{"compound": "KCd3Cl7·4H2O", "space_group": "No. 11", "method": "r2SCAN+rVV10", "formation energy per atom [eV per atom]": -1.33}
{"compound": "KY2PS2", "space_group": "P-3m1", "method": "r²SCAN", "net magnetization [μB per atom]": 0.00}
{"compound": "CsRbSeO4", "space_group": "Cmcm", "method": "r²SCAN", "net magnetization [μB per atom]": 0.00}
{"compound": "double perovskite Cs2NaInF6", "method": "HSE", "calculated band gap Eg [eV]": 7.91}
{"compound": "Be(N3)Br", "space_group": "No. 15", "method": "r2SCAN+rVV10", "net magnetization [μB per atom]": 0.00}
{"compound": "TlPo2", "space_group": "No. 139", "method": "r2SCAN+rVV10", "lowest principal plasma energy [eV]": 0.79, "total solar absorptance of a smooth, flat surface [%]": 33, "LSPR quality factor −ε′/ε″ (λ = 633 nm)": 1.73, "reflectance (633 nm) [%]": 71, "light transmittance τv of a layer of thickness 10 nm under daylight illumination [%]": 75, "ΔR between polarizations at 633 nm [points]": 57}
{"compound": "ThGe2", "space_group": "No. 65", "method": "r²SCAN", "net magnetization [μB per atom]": 0.00}
{"compound": "RaAgO2", "space_group": "Cmcm", "method": "r2SCAN+rVV10", "net magnetization [μB per atom]": 0.00}
{"compound": "Li2TiCl6", "space_group": "P-31m", "system": "gap: G0W0", "method": "the Bethe-Salpeter equation (on r2SCAN's bands, from G0W0's gap)", "calculated lowest dipole-allowed excitonic transition energy (using the G_0W_0 gap) [eV]": 2.93}
{"compound": "ThMo2Si2C", "space_group": "No. 123", "method": "r2SCAN, from the optical spectrum", "ħω_p (Drude) [eV]": 3.89}
{"compound": "Mg5CuHg3", "space_group": "No. 162", "method": "r²SCAN", "formation energy per atom [eV per atom]": -0.17}
{"compound": "La3Si3Cl2", "space_group": "C2/m", "method": "r2SCAN+rVV10", "ρ [g/cm^3]": 4.70, "decomposition energy ΔEd (compound minus competing phases) [meV/atom]": -39, "cohesive energy (E_coh) [eV per atom]": 5.26, "Fermi-level density of states [per eV per atom]": 0.29}
{"compound": "CdSiAs2", "space_group": "No. 115", "method": "r2SCAN+rVV10", "average volume per atom [A^3/atom]": 23.7}
{"compound": "Sb2OSe2", "space_group": "P21/m", "method": "vdW-DF-cx", "ρ [g/cm^3]": 6.15, "Fermi-level density of states [per eV per atom]": 0.02}
{"compound": "Zr5Pb3As", "space_group": "No. 193", "method": "r²SCAN", "net magnetization [μB per atom]": 0.00}
{"compound": "MgZn2-type KPb2", "method": "r²SCAN", "formation energy per atom [eV per atom]": -0.27}